DFT results

According to DFT (LDA), a free-standing 2D crystal of Janus PtSSe [P3m1, #156] (thickness of 2 layers) (remark: doubtful) has an EA of 5.58 eV.